At the DFT (r2SCAN) level, a Cu substitutional on Mg (Cu(Mg)) in ilmenite-type magnesium metastannate (R-3) (1 out of 8) shows a net magnetic moment of the simulation cell (spin only) of 1 μ_B and a maximum local spin moment of 0.685 μ_B.

According to DFT (PBEsol), a neutral Y vacancy (V(Y)) (site 1 of 2) in monoclinic ordered YTa0.5Nb0.5O4 (C2) (24 atoms/cell) has a net magnetic moment of the simulation cell (spin only) of 2.999 μ_B and a maximum local spin moment of 0.537 μ_B.

According to DFT (r2SCAN), a C substitutional on N (C(N)) (next to 3 Al and 1 Sc) in rhombohedral ordered Sc0.5Al0.5N (R3m) (1 out of 14) has a net magnetic moment of the simulation cell (spin only) of 1 μ_B and a maximum local spin moment of 0.377 μ_B.

At the PBE+D3(BJ) level, a P substitutional on Se (P(Se)) (site 2 of 3) in trigonal ordered TlGaS0.5Se1.5 (P3m1) (16.7% P-doped) (remark: doubtful) shows a net magnetic moment of the simulation cell (spin only) of 0.224 μ_B and a maximum local spin moment of 0.055 μ_B.